Calculated properties

r2SCAN predicts that Hf2Sb3SeZr3 in P63/mcm, hexagonal has a formation energy per atom of -0.85 eV/atom.

r²SCAN+rVV10 gives cesium monoantimonide (CsSb) in I4/mmm, tetragonal a formation energy per atom of -0.60 eV/atom.

r2SCAN predicts that MgZnO2 in P4/mmm has a formation energy per atom of -2.26 eV/atom.

HSE06+D3 gives ClLaTe in Pnma, orthorhombic a formation energy per atom of -2.34 eV/atom.